1. GaN (space group P63mc), interstitial Li at the threading screw (c-type) dislocation, Burgers vector [0001], line along [0001], lowest core structure found, one defect per 10.4 Å of line: DFT (r2SCAN) shortest bond length of Li at the dislocation core in the +1 charge state 1.84 Å, Löwdin charge on Li at the dislocation core in charge state +1 0.81 e, lowest-energy site to core center distance (q = +1) 0.8 Å, ΔV/V (Voronoi) of its most favorable site in the clean core (q = +1) 1.9 %
2. gaseous SnCl3(NHMe)⁻, doublet, anion of: trichloro(methylamido)tin: ωB97X-D3(BJ) shortest centre–ligand Sn–Cl bond distance 2.423 Å, maximum centre-to-ligand Sn–Cl distance 2.517 Å, d(Sn–N) 2.034 Å, smallest Cl–Sn–Cl valence angle 101 deg, widest angle at tin between two Sn–Cl bonds 154 deg, minimum bond angle θ(Cl–Sn–N) 92 deg
3. In-Ga-O in the amorphous phase (In:Ga at. ratio 1:1), In atom (bonded to 6 O; 2.72 Å from the defect) at interstitial H (charge +1; as a hydroxyl; nearest metals Ga at 2.5 Å, Ga at 2.6 Å, In at 2.7 Å, In at 3.0 Å and In at 3.0 Å): HSE06 on r2SCAN geometries (remark: such values missed their lab check, which had only other elements; a learned potential made the glass) ¹¹⁵In quadrupolar coupling constant C_Q -109 MHz
4. orthorhombic BaPtAs$_2$ (space group Cmcm), r2SCAN-optimized geometry with lattice parameters c < a < b: PBEsol + Boltzmann transport with a constant mean free path (remark: the same calculation in r2SCAN missed its lab check; so anisotropic that a polycrystal's value can lie far from the mean) weak-field ordinary Hall coefficient at 295 K with the magnetic field along the a axis -6.69 ×10⁻¹⁰ m³/C, ordinary R$_H$ (B ∥ b, B → 0, 295 K) 1.52 ×10⁻¹⁰ m³/C, low-field ordinary Hall coefficient R$_H$ at 295 K for B ∥ c 9.02 ×10⁻¹⁰ m³/C, 295 K ordinary Hall coeff. (low field, avg. over directions, − for electrons, + for holes) 1.28 ×10⁻¹⁰ m³/C
5. the gas-phase protolysis SiH2I2 + N2H4 → SiH2INHNH2 + HI: PW6B95-D3(BJ)//ωB97X-D3(BJ) Δ$_r$H(298 K) 14.6 kJ mol⁻¹
6. fluorine-terminated bixbyite-type In$_2$O$_3$(111) with a F surface density of 3.4 nm⁻², reaction In* + 3 F* + 3 Hacac(g) → In vacancy + In(acac)3(g) + 3 HF(g) at a top In atom (originally bonded to 3 O and 3 F), 1.78 nm² supercell: HSE06-D3(BJ)//r2SCAN+rVV10 (remark: r2SCAN+rVV10 missed its lab check on which materials etch) energy change of the overall reaction per etched atom 4.56 eV
7. (01$\bar{1}$2) face of α-AlF$_3$ after addition of one AlF$_3$ formula unit, ligand transfer F* + HCl → Cl* + HF, which hands Cl to the added Al atom (originally bonded to 5 F), 1.92 nm² supercell: ωB97M-V//r2SCAN+rVV10 (remark: r2SCAN+rVV10 missed its lab check on barriers; a higher saddle may lie on the way; the barrier may be largely the molecule's release from another site) energy barrier from the adsorbed state 1.60 eV, energy of the transition state relative to the isolated reactants 0.69 eV, reverse barrier from the adsorbed products 0.62 eV
8. elementary step TiBr$_4$(ads) + H(ads) → TiBr$_3$(ads) + HBr(ads) on the Al-terminated (110) surface of Al$_3$Ti: r2SCAN+rVV10//rev-vdW-DF2 (remark: this method puts whole depositions too far uphill; may include the slab's own magnetism; the program warned about an electronic state) reaction energy relative to isolated adsorbed species, without coadsorbate interactions 1.64 eV
9. cubic Ir (space group Fm$\bar{3}$m), one nitrogen atom captured by a single vacancy, N coordinated by 3 Ir, vacancy formation energy included, N referenced to gas-phase N$_2$: DFT (r2SCAN) (remark: not checked against measurements) energy of solution ΔE$_{sol}$ (ZPE not included) 3.78 eV, solution energy E$_{sol}$ including zero-point energy 3.79 eV
10. the reaction CH3NH* → CH2NH* + H* on Ru(10-15): optB88-vdW//rev-vdW-DF2 (remark: the same calculation in rev-vdW-DF2 missed its lab check) activation energy from the adsorbed reactant 0.62 eV
11. bare TiN(100), reaction RuO4 → RuO4* (between the inhibitors) at a full inhibitor layer of benzotriazole (bound by benzotriazole → C6H4N3* + ½ H2; 5.0 per nm²), less one molecule per cell,, 1.78 nm² cell: rev-vdW-DF2//r2SCAN+rVV10 (remark: not checked against measurements) reaction energy to the adsorbed products, relative to the separated reactants -4.56 eV
12. Tm-doped monoclinic HfO$_2$ (P21/c) with Tm on 12.5% of cation sites and charge-compensating vacancies on 3.12% of O sites, zero stress, one Hf$_{28}$Tm$_4$O$_{62}$ special quasirandom structure (SQS): r2SCAN+rVV10 (remark: not checked against measurements) Hill-averaged bulk modulus 192 GPa, Hill shear modulus, G$_H$ 94 GPa